First-principles data

Ti4Rh2Pt2Cu3AgAl4 (I-42m) by r2SCAN → D(E) averaged from about 0.4 eV below to about 0.4 eV above E$_{F}$ 0.540 states/eV per atom, mixing enthalpy with respect to P$\bar{4}$m2 Ti$_{2}$RhPtCu$_{2}$Al$_{2}$ and P$\bar{4}$m2 Ti$_{2}$RhPtAg$_{2}$Al$_{2}$ 7.210 meV/atom
tetragonal VIr$_{2}$Co (P4/mmm), niobium-for-vanadium substitution, on 1 of 8 sublattice sites by r²SCAN+SOC (remark: doubtful: it includes the strain energy of another functional's geometry) → energy of substitution -0.1 eV
hexagonal Ru$_{2}$B$_{3}$ (P6$_{3}$/mmc), hafnium-for-ruthenium substitution, on 1 of 16 sublattice sites by AM05 (remark: doubtful: it includes the strain energy of another functional's geometry) → energy of substitution 1.0 eV
Mg$_{2}$YAs$_{2}$, (11$\bar{2}$0) slab, ≈11-Å-thick layer with the outermost Mg substituted by Cd, indices in the ordered crystal's lattice basis by BLYP → D(E) averaged from about 0.2 eV below to about 0.2 eV above E$_{F}$ 0.297 states/eV per atom
hexagonal Ti$_{4}$AuC$_{2}$Sb (P$\bar{6}$m2), neutral gold-site vacancy, vs. pure elements, 32 atoms/cell by r²SCAN+SOC → energy of formation 1.8 eV
BeZnTe$_{2}$, (010) slab, ~8 Å slab cut parallel to the {11-20} planes of the hexagonal parent structure by PBEsol → lattice parameter along the a axis 6.775 Å, length of lattice vector b 7.098 Å, mean nearest-neighbor separation 2.431 Å, thickness t measured between outermost atomic centres 6.704 Å
orthorhombic Ca$_{2}$Co$_{2}$GeN (Immm) by mBEEF → D(E) averaged from about 0.4 eV below to about 0.4 eV above E$_{F}$ 0.502 states/eV per atom
Li3MgAl4 (P-4m2), Cd substituting for Li (14-fold site), 1 in 12 by PBEsol → D(E) averaged from about 0.4 eV below to about 0.4 eV above E$_{F}$ 0.329 states/eV per atom
tetragonal Sc$_{3}$Pd$_{2}$Zn (P4/mmm), (110) surface plane, thickness t = 9.3 Å by LDA → D(E) averaged from about 0.2 eV below to about 0.2 eV above E$_{F}$ 0.796 states/eV per atom
Mg2SSe (Pmn21) by HSE06 → ΔE$_{f}$ -1.5 eV per atom
Cd2GeSe4 (I-4), S substituting for Se, 1 in 20 by HSE06 → theoretical maximum gap around the Fermi energy 1.946 eV, theoretical HOMO-LUMO gap 1.946 eV
orthorhombic HfVO$_{4}$ (Pmc2$_{1}$) by LDA (remark: doubtful: it includes the strain energy of another functional's geometry) → ΔE$_{f}$ -3.1 eV per atom